HSE run on H at a regular Si–Si bond near the interface of SiO₂ on relaxed (unstrained) Si₀.₅Ge₀.₅(001), 0.7 Å into the Si0.5Ge0.5 from interface 2 (remark: one site in one model; shallow levels aren't counted; the passivant doesn't stay bonded at the defect) finished: charge state with minimum formation energy at the Si₀.₅Ge₀.₅ VBM = 1 e, charge state with the lowest formation energy for EF at the CBM of Si₀.₅Ge₀.₅ = -1 e